First-principles data

- clean (10-10) surface of β-Si3N4, C atom (in C6H17HfN3; bonded to 2 H and N, and to N of the surface) of reacted Hf(NMe2)4 (split into C6H17HfN3 (on N and Si), H (on N) and C2H6N (on Si)), adsorbate coverage of 0.76 per nm²: PBEsol ΔSCF on r2SCAN+rVV10 geometries (remark: its lab check passed, but had no case like this; other products may be lower) C 1s binding energy (referenced to the vacuum level of the adsorbate-free surface, calibrated to one measured line) 292.28 eV
- hydroxylated cubic bixbyite Y2O3(111) (3.1 bridging OH/nm²), C atom (in C2H5O; bonded to 2 H, O and C) of reacted EtOH (split into C2H5O (on Y) and H (on O)), adsorbate coverage of 0.52 per nm²: HSE06 ΔSCF on r2SCAN+rVV10 geometries (remark: its lab check passed, but had no case like this; other products may be lower) C 1s binding energy (referenced to the vacuum level of the adsorbate-free surface, calibrated to one measured line) 290.22 eV
- bare Ge(100) in the p(2×2) buckled-dimer reconstruction, C atom (in C2H5; bonded to 3 H and C; one of 2 alike) of the adsorbed product of the step ZnEt* → Zn* + Et* (earlier: ZnEt2 dissociates at its bond to Et), adsorbate coverage of 0.78 per nm²: r2SCAN ΔSCF on r2SCAN+rVV10 geometries (remark: its lab check passed, but had no case like this; the product may have lower forms) C 1s binding energy (referenced to the vacuum level of the adsorbate-free surface, calibrated to one measured line) 289.51 eV
- hydroxylated anatase TiO2 (001) facet with 4.7 singly coordinated OH groups per nm², C atom (in C3H6O; bonded to 3 H and C; one of 2 alike) of reacted acetone (turned into C3H7O2 (with OH from the slab, on Ti)), adsorbate coverage of 0.78 per nm²: HSE06 ΔSCF on r2SCAN+rVV10 geometries (remark: the real surface's full reconstruction is left out; other products may be lower) C 1s binding energy (referenced to the vacuum level of the adsorbate-free surface, calibrated to one measured line) 290.15 eV